DFT results

At the PBEsol ΔSCF on r2SCAN geometries level, the (S_Si + S_Si) complex in diamond cubic silicon [Fd3̄m] (charge +2, atom: S with 3 Si at 2.29 Å, part of the defect) (remark: such values missed their lab check, which had only other elements; one k-point can split like atoms by about 0.3 eV; less sure, as charge may have moved towards the hole) shows a S 2p core-level binding energy shift relative to substitutional S on the Si site in charge state 0 of 0.55 eV.